Computed values

| compound | system | functional | remark | result |
|---|---|---|---|---|
| gaseous HfCp(OMe)3 | name: (cyclopentadienyl)trimethoxohafnium | B2GP-PLYP-D3(BJ)//ωB97X-D3(BJ) | not checked against measurements; the ion is at best metastable | EA_adiab -0.89 eV; VDE (anion) 0.68 eV |
| gaseous IrOBr3 | name: tribromooxoiridium | CCSD(T)//ωB97X-D3(BJ) | not checked against measurements; spin-contaminated | EA_adiab 3.50 eV; VDE (anion) 4.26 eV |
| gaseous NiO | name: nickel monoxide | CCSD(T)//ωB97X-D3(BJ) | not checked against measurements; a ground state's spin is unsure | EA_adiab 1.42 eV; VDE (anion) 1.46 eV |
| gaseous AlMe2(O2CH) | name: (formato)dimethylaluminium | B2GP-PLYP-D3(BJ)//ωB97X-D3(BJ) | not checked against measurements; the ion is at best metastable | EA_adiab -0.17 eV; VDE (anion) 1.32 eV |
| gaseous TiCp(NH2) | name: amido(cyclopentadienyl)titanium | r2SCAN-D4//ωB97X-D3(BJ) | not checked against measurements; a ground state's spin is unsure; more diffuse functions might bind the anion more; the ion is at best metastable | EA_adiab 0.05 eV; VDE (anion) 0.12 eV |
| gaseous BS | name: boron monosulfide | r2SCAN-D4//ωB97X-D3(BJ) | this method's mean absolute error is over its lab check's limit | EA_adiab 2.05 eV |
| gaseous GaCl(Me-amd) | name: chloro(N,N'-dimethylacetamidinato)gallium | ωB97M-V//ωB97X-D3(BJ) | not checked against measurements | EA_adiab 1.90 eV |
| gaseous C2H5Cl | name: chloroethane | B2GP-PLYP-D3(BJ)//ωB97X-D3(BJ) | not checked against measurements | adiabatic electron affinity (optimised anion fragmented but still loosely held together) 0.21 eV |
| gaseous CHF=CF | name: 1,2-difluorovinyl radical | PBE0-D3(BJ)//ωB97X-D3(BJ) | this method's mean absolute error is over its lab check's limit | EA_adiab 1.80 eV |
| gaseous ZnEt(tBu) | name: (tert-butyl)(ethyl)zinc | B2GP-PLYP-D3(BJ)//ωB97X-D3(BJ) | not checked against measurements; the ion is at best metastable | EA_adiab -0.36 eV; VDE (anion) 0.28 eV |
| gaseous ZnMe(SMe) | name: (methanethiolato)(methyl)zinc | r2SCAN-D4//ωB97X-D3(BJ) | not checked against measurements; the ion is at best metastable | EA_adiab 0.08 eV; VDE (anion) 1.04 eV |
| gaseous CH2FCH | - | ωB97M-V//ωB97X-D3(BJ) | not checked against measurements; a ground state's spin is unsure | adiabatic electron affinity (optimised anion fragmented but still loosely held together) 2.02 eV |
| gaseous Hacac | name: acetylacetone (enol) | PBE0-D3(BJ)//ωB97X-D3(BJ) | this method's mean absolute error is over its lab check's limit; more diffuse functions might bind the anion more; the ion is at best metastable; a dipole-bound anion wouldn't show in this basis | EA_adiab -0.07 eV |
| gaseous SnMe(NH2)3 | name: triamido(methyl)tin | ωB97M-V//ωB97X-D3(BJ) | not checked against measurements; the ion is at best metastable | EA_adiab -0.19 eV; VDE (anion) 1.08 eV |
| gaseous AsH(OtBu) | name: (tert-butoxo)hydridoarsenic | ωB97M-V//ωB97X-D3(BJ) | not checked against measurements | EA_adiab 1.02 eV |
| gaseous ZnH(SiMe3) | name: hydrido(trimethylsilyl)zinc | PBE0-D3(BJ)//ωB97X-D3(BJ) | not checked against measurements; the ion is at best metastable | EA_adiab -0.09 eV; VDE (anion) 0.40 eV |
| gaseous SiMe2(nBu) | name: butyldimethylsilicon | ωB97M-V//ωB97X-D3(BJ) | - | EA_adiab 1.01 eV |
| gaseous C2H5 | name: ethyl radical | ωB97M-V//ωB97X-D3(BJ) | more diffuse functions might bind the anion more; the ion is at best metastable | EA_adiab -0.24 eV |
| gaseous W(O)H(OiPr) | name: hydrido(isopropoxo)oxotungsten | ωB97M-V//ωB97X-D3(BJ) | not checked against measurements | EA_adiab 1.07 eV |
| gaseous Mo(NMe2)4 | name: tetrakis(dimethylamido)molybdenum | PBE0-D3(BJ)//ωB97X-D3(BJ) | not checked against measurements; the ion is at best metastable | EA_adiab -0.21 eV; VDE (anion) 0.39 eV |
| gaseous TeCl2 | name: tellurium dichloride | PBE0-D3(BJ)//ωB97X-D3(BJ) | this method's mean absolute error is over its lab check's limit | EA_adiab 2.71 eV |
| gaseous In(OH) | name: hydroxoindium | CCSD(T)//ωB97X-D3(BJ) | not checked against measurements; more diffuse functions might bind the anion more | EA_adiab 0.07 eV; VDE (anion) 0.13 eV |
| gaseous Re(OH)4 | name: tetrahydroxorhenium | ωB97M-V//ωB97X-D3(BJ) | not checked against measurements; a ground state's spin is unsure | EA_adiab 1.70 eV; VDE (anion) 2.19 eV |
| gaseous H3PO4 | name: phosphoric acid | r2SCAN-D4//ωB97X-D3(BJ) | not checked against measurements; the ion is at best metastable | EA_adiab 0.10 eV; VDE (anion) 0.61 eV |
| gaseous SiFClBr2 | name: dibromochlorofluorosilane | PBE0-D3(BJ)//ωB97X-D3(BJ) | not checked against measurements | EA_adiab 1.10 eV; VDE (anion) 2.91 eV |
| gaseous IrMe(CO) | name: carbonyl(methyl)iridium | B2GP-PLYP-D3(BJ)//ωB97X-D3(BJ) | not checked against measurements; includes a large, rough spin-orbit shift | EA_adiab 2.14 eV |
| gaseous Al(nPr)Cl2 | name: dichloro(propyl)aluminium | CCSD(T)//ωB97X-D3(BJ) | not checked against measurements | EA_adiab 0.87 eV; VDE (anion) 1.96 eV |
| gaseous CH3CHNCHNCH(CH3)2 | - | ωB97M-V//ωB97X-D3(BJ) | not checked against measurements; the ion is at best metastable | EA_adiab -0.04 eV |
| gaseous In(nPr) | name: propylindium | ωB97M-V//ωB97X-D3(BJ) | not checked against measurements | EA_adiab 0.17 eV |
| gaseous Ti(SH)2 | name: bis(sulfanyl)titanium | PBE0-D3(BJ)//ωB97X-D3(BJ) | not checked against measurements; a ground state's spin is unsure | EA_adiab 1.15 eV |
| gaseous ZnMe(NEtMe) | name: (ethylmethylamido)(methyl)zinc | ωB97M-V//ωB97X-D3(BJ) | not checked against measurements; the ion is at best metastable | EA_adiab -0.38 eV; VDE (anion) 0.58 eV |
| gaseous OAc | name: the neutral radical of the acetato ligand | ωB97M-V//ωB97X-D3(BJ) | - | EA_adiab 3.23 eV |